When orthorhombic Rb₂Ca₂Cl₅Br in Cmmm is calculated with rev-vdW-DF2, the lowest optical phonon at the zone centre (negative if imaginary) is -47.67 cm⁻¹.

We ran DFT-PBE on trigonal La₂YAlO₆ in P3m1 and found that its lowest optical phonon at the zone centre (negative if imaginary) is -211.9 cm⁻¹, its mean electronic relative permittivity is 4.835, its long-wavelength refractive index (mean over directions) is 2.199 and its birefringence (extraordinary less ordinary index) is -0.064.

We ran DFT (LDA) on tetragonal GaBP₂ in P4̄m2 and found that its lowest optical phonon at the zone centre (negative if imaginary) is 162.7 cm⁻¹.

We ran DFT-r2SCAN on a 2D sheet of Ca₂CuO₂Br₂ (in-plane strain: +2.4%, biaxial) and found that its lowest optical phonon at the zone centre (negative if imaginary) is 53.08 cm⁻¹.

We ran PET-OMAD-S (machine-learned potential) on orthorhombic dicalcium silicide ([100], [010] shear strain component = +5.4%) and found that its lowest optical phonon at the zone centre (negative if imaginary) is 93.57 cm⁻¹.

When SiGe in Pmma is calculated with PET-OMAD-S (machine-learned potential), the lowest optical phonon at the zone centre (negative if imaginary) is 92.61 cm⁻¹.

When orthorhombic PtSi in Pnma (-2% biaxial strain in the (001) plane) is calculated with PET-OMAD-S (machine-learned potential), the lowest optical phonon at the zone centre (negative if imaginary) is 27.44 cm⁻¹.

When MgCoO2 in Pmc21 is calculated with rigid-ion Morse (force field) (remark: not the ground state), the lowest optical phonon at the zone centre (negative if imaginary) is 95.68 cm⁻¹.

As measured, unstrained Si2N2O (sinoite, Cmc21) has a refractive index of 1.855 (at 589 nm, greatest principal value). When sinoite (disilicon dinitride oxide) (biaxially strained by -1% in the (001) plane) is calculated with DFT-PBEsol, the lowest optical phonon at the zone centre (negative if imaginary) is 183.6 cm⁻¹, the mean electronic relative permittivity is 3.406 and the long-wavelength refractive index (mean over directions) is 1.846.

When hexagonal indium(II) sulfide (InS) in P6̄m2 (biaxially strained by +1.5% in the (0001) plane) is calculated with DFT (LDA), the lowest optical phonon at the zone centre (negative if imaginary) is 25.31 cm⁻¹.

We ran DFT (LDA) on ZrHfSi2 in Pmmm and found that its lowest optical phonon at the zone centre (negative if imaginary) is 93.73 cm⁻¹.

We ran MACE-MPA-0 (machine-learned potential) on cubic AgCuAuSn in F4̄3m and found that its lowest optical phonon at the zone centre (negative if imaginary) is 78.96 cm⁻¹.